DFT results

We ran PET-OMat-S (machine-learned potential) on RuNiSi4 [C2/m] and found that its wavenumber of the lowest-lying optical phonon at the Brillouin zone centre (negative if imaginary) is 98.92 cm-1. We ran PET-MAD-S 1.6 (machine-learned potential) on GaAlPSb [R3m] and found that its wavenumber of the lowest-lying optical phonon at the Brillouin zone centre (negative if imaginary) is 59.82 cm-1. We ran EAM (force field) on FePtNi [Imm2] and found that its wavenumber of the lowest-lying optical phonon at the Brillouin zone centre (negative if imaginary) is 109.9 cm-1. We ran DFT (PBEsol) on SnSiO4 [C2221] and found that its wavenumber of the lowest-lying optical phonon at the Brillouin zone centre (negative if imaginary) is 62.20 cm-1 and its average high-frequency dielectric constant is 2.819.